Computed values

gas-phase electron-impact dissociative ionization PtCl(CO)₂ + e⁻ → Cl⁺ + Pt(CO)₂ + 2e⁻ by B2GP-PLYP-D3(BJ)//ωB97X-D3(BJ) (remark: not checked against measurements) -> thermochemical threshold energy at 0 K 14.81 eV
gas-phase ion-pair formation e⁻ + MoO2(OiPr) → MoO2⁻ + OiPr⁺ (rearranged) + e⁻ by r²SCAN-D4//ωB97X-D3(BJ) (remark: not checked against measurements) -> thermochemical threshold energy at 0 K 8.21 eV
gas-phase dissociative ionization e⁻ + GaMe2(NC4H8) → GaMe2⁺ + NC4H8 + 2 e⁻, ligand: pyrrolidino by PBE0-D3(BJ)//ωB97X-D3(BJ) (remark: not checked against measurements) -> thermochemical threshold energy at 0 K 9.11 eV
gas-phase electron-impact dissociative ionization e + GeH₂(NH₂) → GeH(NH₂)⁺ + H + 2e by B2GP-PLYP-D3(BJ)//ωB97X-D3(BJ) (remark: not checked against measurements) -> thermochemical threshold energy at 0 K 10.30 eV
dissociative electron capture by gaseous GeF(OH)₂ to give Ge(OH)₂⁻ and atomic fluorine by PBE0-D3(BJ)//ωB97X-D3(BJ) (remark: not checked against measurements) -> thermochemical threshold energy at 0 K 2.97 eV
gas-phase electron-impact dissociative ionization CH₂FO + e⁻ → H⁺ + HCOF + 2e⁻, parent molecule: fluoromethoxy radical by r²SCAN-D4//ωB97X-D3(BJ) (remark: not checked against measurements) -> thermochemical threshold energy at 0 K 14.21 eV
gas-phase EI fragmentation pathway SnF₂(NH₂) + e⁻ → [SnF₂]⁺ + NH₂ + 2e⁻ by ωB97M-V//ωB97X-D3(BJ) (remark: not checked against measurements) -> thermochemical threshold energy at 0 K 12.08 eV
the gas-phase dissociative ionization e⁻ + PO2Br → POBr + O⁺ + 2 e⁻ by PBE0-D3(BJ)//ωB97X-D3(BJ) (remark: not checked against measurements) -> thermochemical threshold energy at 0 K 18.68 eV
the gas-phase dissociative ionization e⁻ + TiF(OH) → TiF⁺ + OH + 2 e⁻ by CCSD(T)//ωB97X-D3(BJ) (remark: not checked against measurements) -> thermochemical threshold energy at 0 K 12.37 eV
gas-phase dissociative electron attachment e⁻ + MoO2Cl(NEtMe) → MoO2(NEtMe)⁻ + Cl by PBE0-D3(BJ)//ωB97X-D3(BJ) (remark: not checked against measurements) -> thermochemical threshold energy at 0 K 2.92 eV
gas-phase dissociative electron attachment e⁻ + MgH(NEtMe) → Mg(NEtMe)⁻ + H by CCSD(T)//ωB97X-D3(BJ) (remark: not checked against measurements) -> thermochemical threshold energy at 0 K 1.83 eV
the gas-phase dissociative electron attachment e⁻ + Si(CF3) → Si⁻ + CF3 by PBE0-D3(BJ)//ωB97X-D3(BJ) (remark: not checked against measurements) -> thermochemical threshold energy at 0 K 1.28 eV